First-principles data

formula	symmetry	method	formation energy per atom [eV/atom]
Ba2InGe2	P4/mbm, #127	r²SCAN	-0.55
Cu3CdTi4O12	Im-3, #204	r²SCAN	-2.33
LiScNiGe	F-43m, #216	r²SCAN	-0.65
filled skutterudite EuRu4P12	-	r²SCAN	-0.72
Ba2MgF6	P21/c, #14	r²SCAN	-4.02
Ni3AuGe6	R-3m, #166	r²SCAN	-0.12
Ta2MnRu3	P4/mmm, #123	r²SCAN	-0.43
BaMn3Fe3O11	Cmcm	r²SCAN+U	-2.03
BaAu2GeSeS3	P1, #1	r²SCAN+rVV10	-0.83
BaCoFeCmO6	Cm	r²SCAN+U	-2.27
SrNi2BiSb	P21/m, #11	r²SCAN	-0.45
BaRh2IrGa4	R-3m, #166	r²SCAN	-0.59